GaAlN2 [R-3m] (+2.4% uniaxial strain along [11-20], other dimensions held) was studied in DFT-r2SCAN, where its energy difference ΔE with respect to the unstrained lattice equals 8.641 meV/atom and its longitudinal stress in uniaxial tension (+) or compression (−) equals 12.83 GPa.
rhombohedral Al₂NP [#160] (-3% biaxial strain in the (0001) plane) was studied in DFT-PBEsol, where its energy difference ΔE with respect to the unstrained lattice equals 17.61 meV/atom and its average in-plane stress (tensile positive) equals -6.001 GPa.
Within SevenNet-0+D3(BJ) (machine-learned potential), tetragonal Sr₄SbTe₂Cl [#139] (+2.4% biaxial strain in the (100) plane) is found to have an energy difference ΔE with respect to the unstrained lattice of 8.839 meV/atom and an average in-plane stress (tensile positive) of 1.634 GPa.
orthorhombic Pb₂MgSSe₂ [#44] (-0.75% uniaxial strain along [100]) was studied in optB88-vdW, where its energy difference ΔE with respect to the unstrained lattice equals 0.263 meV/atom and its longitudinal stress in uniaxial tension (+) or compression (−) equals -0.516 GPa.
Within r2SCAN+D3(BJ), rhombohedral Tl₂Ga₂Se₃Te [#160] (+0.8% biaxial strain in the (0001) plane) is found to have an energy difference ΔE with respect to the unstrained lattice of 0.940 meV/atom and an average in-plane stress (tensile positive) of 0.636 GPa.
Within PET-OMAD-S (machine-learned potential), hexagonal ZrN [#189] (+1.2% biaxial strain in the (0001) plane) is found to have an energy difference ΔE with respect to the unstrained lattice of 4.976 meV/atom and an average in-plane stress (tensile positive) of 5.057 GPa.
ferroelectric LiTaO3 [R3c] (+3% biaxial strain in the (0001) plane) was studied in vdW-DF-cx, where its energy difference ΔE with respect to the unstrained lattice equals 13.21 meV/atom and its average in-plane stress (tensile positive) equals 6.256 GPa.
Within Tersoff (force field), trigonal Ge₅Si [#156] (+0.8% uniaxial strain along [0001]) is found to have an energy difference ΔE with respect to the unstrained lattice of 0.687 meV/atom and a longitudinal stress in uniaxial tension (+) or compression (−) of 1.242 GPa.